First-principles data

crystal  space group  case  functional  result
BaTi5Tc4  P4/nmm  -  a learned potential, on a structure that the potential relaxed and DFT didn't  volume of the MLFF-optimized structure without DFT optimization 20.57 Å³/atom; ΔEf with both energy and relaxation from an ML potential instead of DFT -0.237 eV/atom; MLIP energy above competing phases (MLIP-relaxed structure, no DFT relaxation) 138 meV/atom
Cs₂Mg₃Te₄  Ibam, orthorhombic  Mg-site Na  the study of a defect (r2SCAN+rVV10, against HSE06's band edges, with one trapped carrier's self-interaction removed)  E_f(defect) at EF = (EV + EC)/2 for the most favorable chemical potentials -0.15 eV
Cu₁₂Ga  R3̄, rhombohedral  -  r²SCAN  volumetric mass density 9.14 g/cm^3; formation energy with respect to competing phases 2 meV/atom; E_coh 3.84 eV/atom; total DOS at the Fermi energy 0.28 per eV per atom
RbInSb  C2/m, monoclinic  -  r2SCAN+rVV10  atomic volume 35.1 Å³/atom